First-principles data

Calculations on GaAl2P2Sb [P3m1] (uniaxial strain ∥ [0001]: +3%) with PBEsol yield a strain energy of 7.991 meV per atom and a uniaxial stress (+ tensile, − compressive) of 3.765 GPa.
With SevenNet-l3i5 (machine-learned potential), we obtain for rock-salt HfN [Fm-3m] (+3% [001] uniaxial strain, lateral dimensions fixed) a strain energy of 14.59 meV per atom and a uniaxial stress (+ tensile, − compressive) of 12.69 GPa.
Calculations on HfSiC2 [R3m] (-1.2% isotropic strain within the (0001) plane) with r2SCAN yield a strain energy of 4.250 meV per atom and an average in-plane stress (tensile positive) of -4.383 GPa.
With GFN1-xTB (tight binding), we obtain for 3C-SiC [F-43m] (-2.4% isotropic strain within the (001) plane) a strain energy of 14.65 meV per atom and an average in-plane stress (tensile positive) of -8.827 GPa.
Calculations on Li3Sb [Fm-3m] (+0.5% uniaxial strain along [111]) with r2SCAN yield a strain energy of 0.073 meV per atom and a uniaxial stress (+ tensile, − compressive) of 0.564 GPa.
Calculations on LiBO2 [I-42d] (ε_biax = +1.5% in the (001) plane, all other strains zero) with PW91 yield a strain energy of 3.154 meV per atom and an average in-plane stress (tensile positive) of 5.063 GPa.
Calculations on zinc-blende BP (uniaxial strain ∥ [111]: +0.75%) with PBE+D3(BJ) yield a strain energy of 0.805 meV per atom and a uniaxial stress (+ tensile, − compressive) of 3.116 GPa.
Calculations on zinc-blende ZnSe [F-43m] (+2% biaxial strain in the (110) plane) with LDA yield a strain energy of 6.520 meV per atom and an average in-plane stress (tensile positive) of 2.327 GPa.
With PET-MAD-S 1.6 (machine-learned potential), we obtain for ZnO (+1% isotropic strain within the (0001) plane) a strain energy of 1.628 meV per atom and an average in-plane stress (tensile positive) of 2.195 GPa.
With LDA, we obtain for AlBP2 [R3m] (+2% uniaxial strain along [11-20]) a strain energy of 3.490 meV per atom and a uniaxial stress (+ tensile, − compressive) of 3.509 GPa.
Calculations on ordered Ga0.5Al0.5P [P3m1] (uniaxial strain ∥ [0001]: +2%) with GFN1-xTB (tight binding) yield a strain energy of 3.531 meV per atom and a uniaxial stress (+ tensile, − compressive) of 2.556 GPa.
Calculations on alpha-Zr2N2S (-1.5% isotropic strain within the (0001) plane) with r2SCAN yield a strain energy of 7.778 meV per atom and an average in-plane stress (tensile positive) of -5.665 GPa.